Calculated properties

When an interstitial titanium atom (Ti$_{i}$) in cubic AlGa$_7$As$_8$ in F-43m (chemically ordered alloy) is calculated with HSE06, the closest titanium–gallium distance, charge state +2 is 2.66 Å and the closest titanium–gallium distance, charge state +1 is 2.62 Å.